Computed values

formula  system  theory  remark  result
one Cl atom on suspended graphene with a hexavacancy whose 6 rim carbons are each passivated by one H  -  rev-vdW-DF2 on r²SCAN+rVV10 geometries  barely checked against measurements  energy relative to an adatom on the pristine sheet, at its deepest site -0.66 eV
amorphous La2Si2O7  one N2 molecule, at one cell's bottleneck, centred 1.74 Å from the nearest atom of the undisturbed glass, closest contact N to O 2.43 Å  PBE0-D3(BJ) on r²SCAN+rVV10 geometries  not checked against measurements; a learned potential made the glass; bonds of the glass change; what the saddle joins is unconfirmed; a lower path may be missing; the top is approximate, as no saddle converged  gas permeation barrier, taken as the maximum insertion energy along the easiest path through the glass with respect to the free gas 2.54 eV; Ea for diffusion (highest transition state on the easiest route through the glass vs. the most stable site) 2.70 eV
SiH4* → SiH3* + H* on Si-terminated IrSi(011) (b < a < c) with 5.7 F nm⁻² preadsorbed  slab cell with a surface area of 1.57 nm²  rev-vdW-DF2  the layer has a lower arrangement that the search missed; the saddle has no imaginary mode on a rigid slab; the surface itself rearranges; the layer rearranges into a lower form than its reference  length of the breaking Si-H bond in the transition state 1.94 Å; Bader charge on the adsorbate in the transition state (net) 0.72 e
baddeleyite-type HfO2  Hf-site Ti adjacent to Hf-site Zr (TiHf–ZrHf), charge -1, spin 1/2, about C1 symmetry, nucleus: Hf with 7 O at 2.07 to 2.26 Å, 3.41 Å from the atom with the most spin  PBEsol on HSE06 geometries  -  spin density integrated over the atom's Voronoi cell 0.009 electrons
F-doped Σ5 (210)[001] symmetric tilt grain boundary of bcc W  lowest-energy site, one solute atom per 0.90 nm²  r²SCAN  -  solute-to-nearest-W distance for the F solute 2.19 Å; F solute charge from Bader analysis -0.82 e; V_Voronoi of the F solute 15.0 Å^3
amorphous InZnO_x (In/Zn = 5/1)  In atom (bonded to 6 O; 2.56 Å from the defect) at interstitial H (charge -1; as a hydroxyl; nearest metals Zn at 2.4 Å, In at 2.6 Å, In at 2.6 Å, In at 2.7 Å and In at 2.9 Å)  HSE06 on r²SCAN geometries  such values missed their lab check, which had only other elements; a learned potential made the glass; metals trap two of the electrons, and in HSE06 such forms are almost never as stable as charge +1; includes a lasting rearrangement of the glass  ¹¹⁵In NQCC (C_Q) 253 MHz
Al(CH2CHCH2)(C2H5) on Al-terminated Ni2Al3(10-11)  -  rev-vdW-DF2  this method missed its lab check  E_f [reference phases: Al(s), CH4(g), H2(g)] 2.82 eV
Ni solute at the Σ13 (510)/[001] symmetrical tilt grain boundary of fcc Cu  lowest-energy site, one solute atom per 0.98 nm²  r²SCAN  -  solute-to-nearest-Cu distance for the Ni solute 2.43 Å; Ni solute charge from Bader analysis -0.07 e; V_Voronoi of the Ni solute 11.2 Å^3
cubic GaP  Ga-site Cu (CuGa), charge -1, spin 1/2, about C1 symmetry, nucleus: P with 4 Ga at 2.36 to 2.39 Å, 5.93 Å from the atom with the most spin  HSE  -  spin density integrated over the atom's Voronoi cell 0.031 electrons; s-orbital spin population in the atom's PAW sphere 0.002 electrons; p-orbital spin population in the atom's PAW sphere 0.019 electrons
reactant complex of the gas-phase abstraction Ru(PhEt)(chd) + F → Ru(cyclo[C(CHCH3)CHCHCHCHCH])(chd) + HF  doublet; PhEt: ethylbenzene, chd: 1,3-cyclohexadiene  r²SCAN-D4//ωB97X-D3(BJ)  not checked against measurements  enthalpy relative to the separated reactants at 298 K -257.9 kJ mol⁻¹
solid Fe(C17H31Si)2 (C17H31Si has SMILES CC(C)[Si]([C-]1C=CC(C)(C)C=C1)(C(C)C)C(C)C)  molecular crystal, sp. gr. P-1, Z(primitive) = 2  r²SCAN+rVV10//rev-vdW-DF2  the same calculation in rev-vdW-DF2 missed its lab check on differences between like compounds  static sublimation energy without vibrational contributions 176.0 kJ mol⁻¹; enthalpy of sublimation at 298 K, estimated as the static sublimation energy minus 2RT 171.0 kJ mol⁻¹
thermal ALD of HfSi on Si-terminated HfSi(210) (axes b < c < a) from Hf(N(CH3)2)3Cp, then Si2Cl6, then H2  doses: 10 Pa for 2 s then 100 Pa for 10 s then 100 Pa for 10 s, with 5 s purges  a mean-field microkinetic model on r²SCAN+rVV10//rev-vdW-DF2 (worse than guessing on published processes)  this model missed its lab check; the model has no sink for the precursor's carbon, so any that stays limits growth; some by-products' volatility is assumed; no growth of HfSi, with solid C favoured; that may be false, as this functional puts deposition too far uphill  net areal density of Hf atoms added per cycle at 100 °C 0.00 atoms/nm²; net areal density of Si atoms added per cycle at 100 °C 0.00 atoms/nm²